First-principles data

The (11-20) surface of In5Te2SeS2 (R-3m) (4.1 Å film) was studied in rev-vdW-DF2 (remark: doubtful), where its density of states within about 0.2 eV of the Fermi level equals 0.112 states/eV per atom.

the Sc4Ir2Rh(10-11) surface (#166) (t_film = 7.6 Å) was studied in r2SCAN+rVV10, where its density of states within about 0.2 eV of the Fermi level equals 0.683 states/eV per atom.

Within PBEsol, Lu incorporated on the Ti sublattice in tetragonal SrTiO3 (#140) (sublattice concentration 1/8) (remark: doubtful: the moment doesn't fit the electron count, so bands are partly filled on this k-mesh) is found to have a net spin moment of the cell of 0.504 μB and a largest spin moment on one atom of 0.030 μB.

the PdNiIn3(10-10) surface (#164) (t_film = 11.5 Å) was studied in r2SCAN, where its work function equals 4.4 eV.

Co4Pd (R-3m) was studied in optB88-vdW, where its net magnetic moment equals 1.4 μB per atom.

Within PBEsol, a neutral vacancy on the Ni sublattice in RhPtNiAl3 (#99) (24 atoms per supercell) is found to have a density of states within about 0.4 eV of the Fermi level of 0.382 states/eV per atom.

the WRh2Co(010) surface (#40) (t_film = 9.2 Å) was studied in r2SCAN (remark: doubtful), where its net magnetic moment equals 0.4 μB per atom.

Ti6Bi2P (#189) was studied in MACE-MPA-0 (machine-learned potential), where its elastic constant C44 equals 72.83 GPa, its Poisson's ratio (Hill average) equals 0.285, its longitudinal speed of sound in a polycrystal equals 5.003 km/s, its transverse speed of sound in a polycrystal equals 2.744 km/s and its elastic Debye temperature equals 347.5 K.

F substituting for O (site 2 of 2) in NaFeO2 (Pc) (1 in 16) was studied in r2SCAN+rVV10, where its net spin moment of the cell equals 1 μB and its largest spin moment on one atom equals 3.708 μB.

Within PBEsol, the Cr5Rh(101) surface (#123) (t_film = 10.8 Å) (remark: doubtful) is found to have a work function of 4.1 eV.

HfMoN (P3m1) was studied in SCAN+rVV10, where its density of states within about 0.4 eV of the Fermi level equals 0.351 states/eV per atom.

Within r2SCAN+SOC, TiNb2V2B6 (#65) is found to have a density of states within about 0.4 eV of the Fermi level of 0.247 states/eV per atom.

A neutral vacancy on the S sublattice in Yb2CdS4 (#141) (28 atoms per supercell) was studied in rev-vdW-DF2, where its density of states within about 0.4 eV of the Fermi level equals 0.265 states/eV per atom.

Within optB86b-vdW, the PtGaGe(110) surface (#216) (t_film = 4.2 Å) (remark: doubtful: it includes the strain energy of another functional's geometry) is found to have a surface energy of 1.1 J/m².

WMoSSe3 (P21/m) was studied in HISS (remark: doubtful), where its mean electron effective mass equals 0.77 electron masses.

the NaLiTe(010) surface (#62) (t_film = 9.1 Å) was studied in PBEsol, where its electron affinity equals 2.5 eV.

the KNaGe2As2(11-20) surface (#156) (t_film = 5.7 Å) was studied in PBEsol, where its ionization potential equals 3.4 eV.

Within SCAN+rVV10, LiFeCl4 (#82) is found to have a hole mass (harmonic mean over directions) of 1.976 m_e and a largest spin moment on one atom of 3.916 μB.

A neutral vacancy on the Ga sublattice (site 1 of 3) in Ga3Al5N7As (#8) (32 atoms per supercell) was studied in HISS, where its density of states within about 0.4 eV of the Fermi level equals 0.044 states/eV per atom.

Within r2SCAN, Ti4Ta4C7N (#121) (middle pair) is found to have a shortest distance between the two N atoms of 4.335 Å.

RbKNaSb (#164) was studied in HSE06, where its computed smallest direct gap equals 0.896 eV.

A neutral Ta interstitial in TaPtTe5 (P21/m) (28-atom cell) was studied in rVV10, where its density of states within about 0.4 eV of the Fermi level equals 0.379 states/eV per atom.

Within PBEsol, the Hf3Pt2PdZnIn2(010) surface (#38) (t_film = 19.3 Å) is found to have a density of states within about 0.2 eV of the Fermi level of 0.565 states/eV per atom.

Within PBEsol, FeIr4Zn (#123) (remark: not the ground state) is found to have a lowest optical phonon at the zone centre (negative if imaginary) of 61.75 cm⁻¹.

Sr2TiRuO6 (Fm-3m) was studied in PBEsol (remark: doubtful: two programs disagree under PBEsol), where its net magnetic moment equals 0.2 μB per atom.

Within HSE06, a neutral H interstitial in SrAsH (#160) (pure-element reservoirs, 36-atom supercell) (remark: doubtful: it includes the strain energy of another functional's geometry) is found to have a formation energy of 1.5 eV.

Within HSE06, Pt8CuAg (#83) is found to have a formation energy of -0.1 eV per atom.

the Ti2Mo2Ru(110) surface (#139) (t_film = 8.7 Å) was studied in HSE06, where its computed band gap equals 0.0 eV.

Within PBEsol, In5N2PAs2 (#160) is found to have a volume of 22 Å³ per atom.

Within PBEsol, La incorporated on the Eu sublattice in EuFe2Si2 (#139) (sublattice concentration 1/5) is found to have a density of states within about 0.4 eV of the Fermi level of 1.718 states/eV per atom, a spin polarisation near the Fermi level of 59.48 %, a net spin moment of the cell of 24.23 μB and a largest spin moment on one atom of 6.592 μB.

Within r2SCAN+rVV10, the tetragonal MnRh2Sb(100) surface (t_film = 4.1 Å) is found to have a net magnetic moment of 1.2 μB per atom.

The (11-20) surface of MoAs (P-6m2) (5.0 Å film) was studied in LDA, where its density of states within about 0.2 eV of the Fermi level equals 0.511 states/eV per atom.